{"formula": "cubic HfZr₃O", "sg": "Pm-3m", "xc": "HISS", "calculated electronic band gap [eV]": 0.00}